Calculated properties

Crystal	Space group	System	Theory	Remark	Result
(001) NiBaSi surface	Cmce, orthorhombic	t$_{film}$ = 7.5 Å	BEEF-vdW	-	DOS within ~0.2 eV of E$_{F}$ 0.820 states/eV per atom
AuNiSr$_{3}$	C2/m, monoclinic	-	r2SCAN+rVV10	-	DOS within ~0.2 eV of E$_{F}$ 0.874 states/eV per atom
(110) GaRuMg surface	I4mm, tetragonal	t$_{film}$ = 6.7 Å	DFT (LDA)	-	DOS within ~0.2 eV of E$_{F}$ 0.686 states/eV per atom
Zn$_{2}$HfSc	Fm$\bar{3}$m, cubic	-	LDA (VWN)	-	DOS within ~0.2 eV of E$_{F}$ 0.939 states/eV per atom; mean magnitude of the group velocity on the Fermi surface 2.482 10⁵ m/s
NbTi$_{8}$	I4/mmm, tetragonal	-	hybrid DFT (HSE06)	-	DOS within ~0.2 eV of E$_{F}$ 1.049 states/eV per atom
Ti4Mo3	R-3m	-	DFT (r2SCAN)	-	DOS within ~0.2 eV of E$_{F}$ 1.505 states/eV per atom
(100) Cr$_{4}$Mo surface	I4/m, tetragonal	t$_{film}$ = 6.5 Å	r2SCAN+rVV10	-	DOS within ~0.2 eV of E$_{F}$ 1.141 states/eV per atom
PdSe	-	(11$\bar{2}$0)-oriented slab, around 11 angstroms thick, outermost selenium swapped out for tellurium	optB88-vdW	-	DOS within ~0.2 eV of E$_{F}$ 0.458 states/eV per atom
GdBaO$_{2}$	R$\bar{3}$m, rhombohedral	-	hybrid DFT (HSE06)	-	DOS within ~0.2 eV of E$_{F}$ 0.238 states/eV per atom; spin polarization ratio near the Fermi energy 0.44 %; maximum local spin moment 6.968 μ_B
CuAuLa$_{2}$	Pmn2$_{1}$, orthorhombic	-	DFT-PBEsol	-	DOS within ~0.2 eV of E$_{F}$ 0.745 states/eV per atom
SnHf$_{3}$Se$_{6}$Te$_{2}$	Cm, monoclinic	ultrathin sheet, N = 2 layers	r2SCAN+D3(BJ)+SOC	-	DOS within ~0.2 eV of E$_{F}$ 0.151 states/eV per atom
GaIn$_{5}$Mg$_{4}$	-	(001)-oriented slab, approximately 14 Å thick, indexed in the unit cell of the ordered structure	DFT-PBEsol	doubtful	DOS within ~0.2 eV of E$_{F}$ 0.391 states/eV per atom
NpAs2	P4/nmm	(100) surface, 9.8 Å film	DFT (r2SCAN)	-	DOS within ~0.2 eV of E$_{F}$ 0.647 states/eV per atom; spin polarization ratio near the Fermi energy 44.88 %; maximum local spin moment 3.590 μ_B
Ca5Pd4Ag	P4/mmm	-	DFT-PBEsol	-	DOS within ~0.2 eV of E$_{F}$ 0.341 states/eV per atom
(100) GaNi$_{7}$P$_{2}$ surface	I4/mmm, tetragonal	t$_{film}$ = 3.6 Å	WC	-	DOS within ~0.2 eV of E$_{F}$ 0.922 states/eV per atom
(110) Al$_{3}$Zr$_{2}$ surface	P4/m, tetragonal	t$_{film}$ = 18.7 Å	DFT (r2SCAN)	-	DOS within ~0.2 eV of E$_{F}$ 0.597 states/eV per atom
(11$\bar{2}$0) WB$_{2}$ surface	R$\bar{3}$m, rhombohedral	t$_{film}$ = 9.0 Å	DFT (r2SCAN)	-	DOS within ~0.2 eV of E$_{F}$ 0.368 states/eV per atom
ZnEr	-	(110)-oriented slab, around 7 angstroms thick, outermost erbium swapped out for lutetium	DFT-PBEsol	doubtful	DOS within ~0.2 eV of E$_{F}$ 1.646 states/eV per atom; spin polarization ratio near the Fermi energy -37.89 %
MgIrZn2	I-4m2	-	DFT (r2SCAN)	-	DOS within ~0.2 eV of E$_{F}$ 0.336 states/eV per atom; mean magnitude of the group velocity on the Fermi surface 6.819 10⁵ m/s
(100) GaCuPt$_{2}$Sr surface	I$\bar{4}$m2, tetragonal	t$_{film}$ = 4.2 Å	r2SCAN+SOC	-	DOS within ~0.2 eV of E$_{F}$ 0.409 states/eV per atom
(110) CoRuHfSc surface	F$\bar{4}$3m, cubic	t$_{film}$ = 8.9 Å	HISS+SOC	-	DOS within ~0.2 eV of E$_{F}$ 0.393 states/eV per atom
Nb$_{2}$YB$_{6}$	-	(10$\bar{1}$0)-oriented slab, thickness ≈ 14 Å, indexed as {11-20} in the underlying hexagonal cell	DFT (r2SCAN)	-	DOS within ~0.2 eV of E$_{F}$ 0.208 states/eV per atom
(110) CuNiCo surface	P4mm, tetragonal	t$_{film}$ = 6.9 Å	DFT-PBEsol	-	DOS within ~0.2 eV of E$_{F}$ 1.291 states/eV per atom; spin polarization ratio near the Fermi energy -72.55 %; maximum local spin moment 1.881 μ_B
BaIrIn2	Cmcm	-	DFT-PBEsol	-	DOS within ~0.2 eV of E$_{F}$ 0.472 states/eV per atom